First-principles data

[EAM (force field)] Ti₃TaCo₁₂ intermetallic (R-3m), +1.2% biaxial strain in the (0001) plane: energy difference ΔE with respect to the unstrained lattice = 3.515 meV/atom, mean in-plane stress (negative in compression) = 3.630 GPa
[optB88-vdW] indium gallium aluminum selenide (InGa₂AlSe₆) (R3), -3% uniaxial strain along [0001]: average volume per atom = 23.3 Å3/atom
[DFT (PBEsol)] Ag₂GeO₂ (C2/c), +3% uniaxial strain along [001], other dimensions held: average nearest-neighbor distance ⟨d_NN⟩ = 1.996 Å, minimum distance from O to its nearest neighbors = 1.919 Å, distance from oxygen to the furthest atom in its first coordination sphere = 2.258 Å
[SevenNet-l3i5 (machine-learned potential)] magnesium zirconium oxide (MgZr₂O₅) (Cmcm): VRH shear modulus G = 56.67 GPa, Young's modulus (Voigt–Reuss–Hill average) = 149.8 GPa